Simulation summary

[DFT (r2SCAN)] tetragonal Ba2MgZn4Sn3 in #115: electrons per atom (filled shells, Sn 5p) = 4.0, band centre from the Fermi level (filled shells, Sn 5p) = -2.42 eV
[r2SCAN shifted to the HSE06 gap] La2Pt2O5 in P42/m: refractive index at long wavelengths = 2.49, electronic permittivity = 6.18, refractive index at 589 nm = 2.62, birefringence at long wavelengths = 0.114, birefringence at 589 nm = 0.145, Abbe number = 14
[DFT (r2SCAN)] orthorhombic BaRhGa2 in #63: states at the Fermi level per eV per atom of its element (Ba 5d) = 0.40, states at the Fermi level per eV per atom of its element (Rh 4d) = 0.49, states at the Fermi level per eV per atom of its element (Ga 4s) = 0.049, states at the Fermi level per eV per atom of its element (Ga 4p) = 0.45
[r2SCAN+rVV10] monoclinic ordered LaSb0.25As0.5P0.25 in #10: nearest neighbours (La–As) = 3.06 Å, nearest neighbours (La–P) = 3.10 Å, nearest neighbours (La–Sb) = 3.18 Å